First-principles data

Calculations on Rh self-diffusion along the Σ5 (001) twist grain boundary in fcc Rh with DFT (PBEsol) (remark: the same calculation in r2SCAN missed its lab check) yield an activation enthalpy of diffusion in the [310] direction, including any defect formation enthalpy of 1.79 eV and an activation enthalpy of diffusion in the [-130] direction, including any defect formation enthalpy of 1.80 eV.
Calculations on an O atom (bonded to 1 Ga and 2 Zn at 1.86 to 1.98 Å) in a-InGaZnO4 (low density, 5.53 g/cc) (non-defective cell, melt-quench realization 5) with r2SCAN with semicore states (remark: such values missed their lab check; a learned potential made the glass) yield a ¹⁷O quadrupolar coupling constant C_Q of 4.91 MHz.
With HSE06 hybrid DFT, we obtain for the C interstitial adjacent to substitutional Pt (C_i–Pt_Si) in c-Si (charge +1, spin 1/2, about Cs symmetry, nucleus: Si with 4 Si at 2.34 to 2.37 Å, 3.43 Å from the atom with the most spin, mean of 2 alike) a spin density integrated over the atom's Voronoi cell of 0.028 electrons, a Ns↑ − Ns↓ in the atom's PAW sphere of 0.003 electrons and a local p-channel spin population (PAW-sphere projection) of 0.010 electrons.
With HSE06 on r2SCAN+rVV10 geometries, we obtain for polar orthorhombic (Pca21) HfO2 with La on 6.25% of the cation sites and Mo on 3.12% of the cation sites (stress-free, one quasi-random Hf29La2MoO64 cell, uniform polarization reversal with oxygen crossing the cation planes, through Pbcm) a computed bandgap energy (at the transition state) of 3.1 eV.